rSCAN predicts that tetragonal AgBS2 (space group I-42d) has a conduction-band effective mass of 0.38 mₑ.

GGA-PBE predicts that rhombohedral TiSi4C5 (space group R3m) (+2% biaxial strain in (0001), no Poisson relaxation) has a conduction-band effective mass of 0.85 mₑ.

GGA-PBE predicts that tetragonal SrPbTi2O6 (space group I-42m) ((001) in-plane biaxial strain of -1%) (remark: doubtful: the result may have an error that comes from the set-up or the analysis) has a conduction-band effective mass of 0.66 mₑ.

DFT-LDA predicts that orthorhombic K4Ag2AsBi (space group Amm2) has a conduction-band effective mass of 0.22 mₑ.

r²SCAN predicts that In3Al2P5 (space group Imm2) (remark: doubtful) has a conduction-band effective mass of 0.35 mₑ.

PBE+D3(BJ) predicts that Al8Te4Se3S (space group P3m1) (on the lattice of Ga8Te4Se3S) has a conduction-band effective mass of 0.50 mₑ.

WC gives tetragonal ZrO2 (space group P4_2/nmc) a conduction-band effective mass of 0.78 mₑ.

GGA-PBE predicts that rhombohedral LiCrSSe (space group R3m) has a conduction-band effective mass of 0.87 mₑ.

PBE+D3(BJ) predicts that trigonal W4Se7Te (space group P3m1) ((0001) in-plane biaxial strain of -4.5%) has a conduction-band effective mass of 0.36 mₑ.

rev-vdW-DF2 gives tetragonal CdSnO2 (space group P4/nmm) (pressure: 2 GPa) a conduction-band effective mass of 0.59 mₑ.

mBJ gives monoclinic BeCd2ZnSe4 (space group Pm) ((100) in-plane biaxial strain of +0.75%) a conduction-band effective mass of 0.20 mₑ.

GGA-PBE gives Zn3STe2 (space group C222) (-1.2% biaxial strain in the (001) plane) a conduction-band effective mass of 0.10 mₑ.

DFT-LDA gives monoclinic Ni2Cl3Br (space group C2/m) ((001) in-plane biaxial strain of +3%) (remark: doubtful) a conduction-band effective mass of 1.22 mₑ.

GGA-PBEsol gives rhombohedral CaGa2ZrO6 (space group R32) a conduction-band effective mass of 0.81 mₑ.

GGA-PBE predicts that tetragonal PbZrO2Se (space group P4mm) ((100) in-plane biaxial strain of -1%) (remark: doubtful) has a conduction-band effective mass of 0.66 mₑ.

r²SCAN+D3(BJ) predicts that orthorhombic TiF2Cl2 (space group Cmmm) ((010) in-plane biaxial strain of -1%) (remark: doubtful) has a conduction-band effective mass of 1.43 mₑ.

DFT-LDA predicts that trigonal YScGaN3 (space group P3m1) has a conduction-band effective mass of 0.34 mₑ.

mBJ gives kyanite (Al2SiO5) (space group P-1) (pressure: 3 GPa) a conduction-band effective mass of 0.46 mₑ.

DFT-LDA gives monoclinic Ge4N4OS (space group Cm) ((001) in-plane biaxial strain of -2%) a conduction-band effective mass of 0.30 mₑ.

GGA-PBE gives monoclinic Lu2In2AlGaN6 (space group Pm) a conduction-band effective mass of 0.16 mₑ.

TPSS predicts that A-type La2O3 ((0001) in-plane biaxial strain of -0.8%) has a conduction-band effective mass of 1.26 mₑ.

DFT-LDA predicts that orthorhombic B4N3P (space group Imm2) has a conduction-band effective mass of 0.32 mₑ.

mBJ gives monoclinic YSc2N3 (space group C2/c) (remark: doubtful) a conduction-band effective mass of 0.33 mₑ.

PW91 predicts that B4 MgO (pressure: 1.5 GPa) has a conduction-band effective mass of 0.36 mₑ.